Computed values

formula & case & method & remark & infrared intensity (per cell, field normal to the surface) [km/mol] \\
\hline
clean (100) face of silicon with p(2×2)-ordered buckled dimers & band of the rock of CH3 bonded to N (mixed with the rock of CH3 bonded to C; rock of CH2 bonded to C and N; the higher in wavenumber of 2 such; 3 modes per cell) at the reacting site after the step Hf(NEtMe)4 → Hf(NEtMe)3* + NEtMe*, computational cell 1.2 nm² in area & rev-vdW-DF2 & not checked against measurements; the product may have lower forms & 8.5 \\
amorphous SiO2 with 4.1 OH per nm² & band of the rock of CH3 bonded to Si (mixed with the antisymmetric Si-C stretch of CH3 bonded to Si; the 2nd highest in wavenumber of 3 such; 2 modes per cell) at the reacting site after the step O-H* + SiMe3Cl → O-SiMe3* + HCl, 1.5 nm² cell & rev-vdW-DF2 & not checked against measurements; one small patch, and a learned potential made the glass; the product may have lower forms & 5.8 \\